Calculated properties

Within transition-state theory on rev-vdW-DF2//r2SCAN+rVV10, the reaction [O]* + MoF6 → F* + [O]MoF5* at a full inhibitor layer of acetic acid (bound by AcOH → C2H3O* + O* + ½ H2; 3.9 per nm²) on bare Mo(110) (1.54 nm² cell, gas at 10 Pa) (remark: not checked against measurements; other bonds change too; the adsorbed precursor is ionized, so this holds only at about one per cell; the product can fall back, so it assumes a further step that takes 1 s; what leaves is a radical; with estimated vibrations) is found to have a log10(net TOF / s⁻¹) at 250 °C, without competing reactions of 1.2, a log10(net TOF / s⁻¹) at 400 °C, without competing reactions of -1.9 and a log10(net TOF / s⁻¹) at 550 °C, without competing reactions of -3.7. The reaction [C2H5O]* + Ru(tmm)(CO)3 → [C2H5O]Ru(tmm)(CO)2* + CO (Ru(tmm)(CO)3 = tricarbonyl(trimethylenemethane)ruthenium) at a full inhibitor layer of ethanol (bound by EtOH + OH* → C2H5O* + H2O; 4.5 per nm²) on hydroxylated monoclinic ZrO2(-111) with 4.5 bridging OH nm⁻² (1.33 nm² cell) was studied in HSE06-D3(BJ)//r2SCAN+rVV10 (remark: not checked against measurements), where its energy of the adsorbed products relative to the separated reactants equals 1.26 eV and its net reaction energy with reactants and products at infinite separation equals 1.28 eV. Within transition-state theory on HSE06-D3(BJ)//r2SCAN+rVV10, the reaction O-[C4H12NSi]* + MoO2(acac)2 → O-MoO(acac)2(O[C4H12NSi])* (MoO2(acac)2 = bis(acetylacetonato)dioxomolybdenum) at a full inhibitor layer of bis(dimethylamino)dimethylsilane (bound by SiMe2(NMe2)2 + H* → SiC4H12N* + C2H7N; 1.8 per nm²) on amorphous Al2O3 with 7.2 OH per nm² (1.11 nm² cell, gas at 10 Pa) (remark: not checked against measurements; crowded by its periodic images; one patch of a glass that a learned potential made; the slab has a lower form; with estimated vibrations) is found to have a log10(net TOF / s⁻¹) at 150 °C, without competing reactions of -30.6, a log10(net TOF / s⁻¹) at 250 °C, without competing reactions of -25.6 and a log10(net TOF / s⁻¹) at 350 °C, without competing reactions of -22.3. The reaction HfCl4 → HfCl3* + Cl* on aminated m-HfO2(001) with 3.8 bridging NH2/nm² and 3.8 bridging OH/nm² (1.06 nm² cell, gas at 10 Pa) was studied in transition-state theory on HSE06-D3(BJ)//r2SCAN+rVV10 (remark: r2SCAN+rVV10 missed its lab check on sticking probabilities; a lower path may exist; the product can fall back, so it assumes a further step that takes 1 s; the slab has a lower form; with estimated vibrations), where its log10(net TOF / s⁻¹) at 150 °C, without competing reactions equals -7.7, its log10(net TOF / s⁻¹) at 250 °C, without competing reactions equals -5.4, its log10(net TOF / s⁻¹) at 350 °C, without competing reactions equals -4.6 and its log10(net TOF / s⁻¹) at 450 °C, without competing reactions equals -4.0. Within transition-state theory on r2SCAN+rVV10, the reaction [C4H3S]* + Mo(CO)6 → [C4H3S]Mo(CO)5* + CO at a full inhibitor layer of thiophene (bound by thiophene → C4H3S* + ½ H2; 3.9 per nm²) on bare TiN(100) (1.78 nm² cell, gas at 10 Pa) (remark: not checked against measurements; other bonds change too; with estimated vibrations) is found to have a decadic logarithm of the reverse reaction rate constant, k in s⁻¹, at 250 °C of 12.7. The reaction CH3O3S* + H2O → MeSO3H + OH* at a full inhibitor layer of methanesulfonic acid (bound by MeSO3H → CH3SO3* + ½ H2; 5.7 per nm²) on Ru (0001), bare (1.57 nm² cell, gas at 10 Pa) was studied in transition-state theory on rev-vdW-DF2//r2SCAN+rVV10 (remark: r2SCAN+rVV10 missed its lab check on layers' densities and losses; the reference surface relaxed to a lower form), where its −kB d ln k_des/d(1/T) of the gaseous product at 250 °C equals 0.99 eV and its log10 of the first-order rate constant for desorption of the gaseous product in s⁻¹ at 250 °C equals 7.1. MoCl5 adsorbed on NH2/H-terminated Si(100)-(2×1) (one of each per dimer, all NH2 on the same side of the dimer row) (1.18 nm² cell, gas at 10 Pa) was studied in transition-state theory on r2SCAN+rVV10 (remark: not checked against measurements; includes a rearrangement of the surface; the adsorbed molecule has a nearly broken bond), where its log10(θ) at adsorption-desorption equilibrium for the intact molecule, 250 °C, reactions ignored equals 0.0. Within transition-state theory on r2SCAN+rVV10, tricarbonyl(1,3-cyclohexadiene)ruthenium adsorbed on a full inhibitor layer of aniline (bound by aniline → C6H6N* + ½ H2; 5.4 per nm²) on Cu (111), bare (1.48 nm² cell, gas at 10 Pa) (remark: not checked against measurements; with estimated vibrations) is found to have a log10(θ) at adsorption-desorption equilibrium for the intact molecule, 250 °C, reactions ignored of -10.6. Within transition-state theory on rev-vdW-DF2//r2SCAN+rVV10 (no better than guessing on published processes), the initial uptake of (cyclopentadienyl)tris(dimethylamido)zirconium with no inhibitor on bare TiN(100) versus amorphous SiO2 with 4.1 OH per nm² (precursor at 10 Pa) (remark: this method missed its lab check on sticking probabilities; first steps on ideal surfaces, not a film's selectivity; one patch of a glass that a learned potential made; the slab has a lower form; this approach missed its lab check on selectivity; uptake on SiO2 may be too high; uptake on TiN(100) may be too high) is found to have a log₁₀ of the uptake-rate ratio of TiN(100) to SiO2 at 150 °C of 0.0 and a log₁₀ of the uptake-rate ratio of TiN(100) to SiO2 at 250 °C of -1.2. Tetrakis(dimethylamido)hafnium adsorbed on a full inhibitor layer of (dimethylamino)dimethyl(octyl)silane (bound by SiMe2(nOct)(NMe2) + H* → SiC10H23* + C2H7N; 2.8 per nm²) on amorphous SiO2 with 4.1 OH per nm² (1.45 nm² cell, gas at 10 Pa) was studied in transition-state theory on ωB97M-V//r2SCAN+rVV10 (remark: not checked against measurements; one patch of a glass that a learned potential made; the slab has a lower form; with estimated vibrations), where its log10(θ) at adsorption-desorption equilibrium for the intact molecule, 250 °C, reactions ignored equals -4.9. The reaction MoO2(acac)2 → MoO(acac)2* + O* (MoO2(acac)2 = bis(acetylacetonato)dioxomolybdenum) on bare Pt(111) (1.67 nm² cell) was studied in optB88-vdW//r2SCAN+rVV10 (remark: not checked against measurements; its electronic state is in doubt), where its energy of the adsorbed products relative to the separated reactants equals -1.25 eV. The reaction Si-H* + MoCl5 → Si-Cl* + MoHCl4 on β-Si3N4(0001) with 6.0 Si-H and 6.0 NH per nm² (1.50 nm² cell, gas at 10 Pa) was studied in transition-state theory on HSE06-D3(BJ)//r2SCAN+rVV10 (remark: r2SCAN+rVV10 missed its lab check on sticking probabilities; includes a rearrangement of the surface; the adsorbed molecule has a nearly broken bond; with estimated vibrations), where its Arrhenius parameter Ea for the rate constant from the adsorbed state at 250 °C equals 1.63 eV and its log k (base 10, k in s⁻¹) for the surface reaction from the adsorbed state at 250 °C equals -3.6. The reaction O-H* + Ru(tmm)(CO)3 → O-Ru(CO)3(tmm·H)* (Ru(tmm)(CO)3 = tricarbonyl(trimethylenemethane)ruthenium) at a full inhibitor layer of bis(dimethylamino)dimethylsilane (bound by SiMe2(NMe2)2 + H* → SiC4H12N* + C2H7N; 2.0 per nm²) on amorphous MoO3 with 4.1 × 10¹⁴ OH/cm² (model of Mo native oxide) (1.46 nm² cell) was studied in rev-vdW-DF2//r2SCAN+rVV10 (remark: not checked against measurements; one patch of a glass that a learned potential made), where its energy of the adsorbed products relative to the separated reactants equals 0.13 eV. Within transition-state theory on optB88-vdW//r2SCAN+rVV10, HfCl4 adsorbed on a full inhibitor layer of 3-hexyne (bound by hexyne → C6H10*; 0.6 per nm²) on disordered RuO2 adlayer on Ru(0001) with surface OH coverage of 3.8 per nm² (model of native RuOx on Ru) (1.57 nm² cell, gas at 10 Pa) (remark: not checked against measurements; its electronic state is in doubt; one patch of a glass that a learned potential made; with estimated vibrations) is found to have a log10(θ) at adsorption-desorption equilibrium for the intact molecule, 250 °C, reactions ignored of 0.0. The reaction [C4H9S]* + Hf(NMe2)4 → NMe2* + [C4H9S]Hf(NMe2)3 (Hf(NMe2)4 = tetrakis(dimethylamido)hafnium) at a full inhibitor layer of butanethiol (bound by BuSH → C4H9S* + H*; 2.5 per nm²) on pristine TiC(100) (1.21 nm² cell, gas at 10 Pa) was studied in transition-state theory on r2SCAN+rVV10 (remark: not checked against measurements; from a constrained structure, not a true saddle; the separated products may be too high; the true top may be higher; with estimated vibrations), where its log10(net TOF / s⁻¹) at 150 °C, without competing reactions equals -10.0, its log10(net TOF / s⁻¹) at 250 °C, without competing reactions equals -9.2 and its log10(net TOF / s⁻¹) at 350 °C, without competing reactions equals -8.6. The reaction [C6H5N]H* + Mo(NtBu)2(NMe2)2 → [C6H5N]Mo(NtBu)2(NMe2)* + HNMe2 (Mo(NtBu)2(NMe2)2 = bis(tert-butylimido)bis(dimethylamido)molybdenum) at a full inhibitor layer of aniline (bound by aniline → C6H6N* + ½ H2; 2.7 per nm²) on W (110), bare (1.48 nm² cell, gas at 10 Pa) was studied in transition-state theory on r2SCAN+rVV10 (remark: not checked against measurements; from a constrained structure, not a true saddle; with estimated vibrations), where its Arrhenius parameter Ea for the rate constant from the adsorbed state at 250 °C equals 1.13 eV, its log10(A / s⁻¹) for the reaction from the adsorbed state at 250 °C equals 9.3, its log k (base 10, k in s⁻¹) for the surface reaction from the adsorbed state at 250 °C equals -1.6, its decadic logarithm of the reverse reaction rate constant, k in s⁻¹, at 250 °C equals -0.6 and its log10 γ (γ = reaction probability per collision) at 250 °C equals -12.0.